DFT results

Tl2Ni3S4 (Fmmm, orthorhombic) by HSE06 -> computed band gap 1.35 eV
AgCr(SeO3)2 (Pna2_1, orthorhombic) by r2SCAN+U shifted to the HSE06 gap -> n_∞ 2.00, high-frequency dielectric constant ε_∞ 3.99, real refractive index (589 nm) 2.05, long-wavelength birefringence 0.075, birefringence Δn at 589 nm 0.085, ν_d 29
ZrRhAl (Pnma) by r2SCAN -> imaginary part of the interband dielectric function at 0.5 eV 42, imaginary part of the interband dielectric function at 0.75 eV 45, imaginary part of the interband dielectric function at 1 eV 45, imaginary part of the interband dielectric function at 1.25 eV 33, imaginary part of the interband dielectric function at 1.5 eV 27, imaginary part of the interband dielectric function at 2 eV 22
Mg2RhGe2 (P4/mbm) by r2SCAN -> average Bader volume per Mg atom 6.1 Å3, average Bader volume per Rh atom 24.5 Å3, average Bader volume per Ge atom 24.3 Å3